With DFT-r2SCAN, we obtain for Ti6PbSb [Pm-3] a formation energy of -0.29 eV/atom.